{"compound": "WS3", "space_group": "#129", "method": "DFT (PBE)", "energy relative to the P6/mmm phase [meV per atom]": -47.64}
{"compound": "cubic WO3", "method": "r2SCAN meta-GGA", "remark": "doubtful: it includes the strain energy of another functional's geometry", "energy relative to the P6/mmm phase [meV per atom]": -2.21}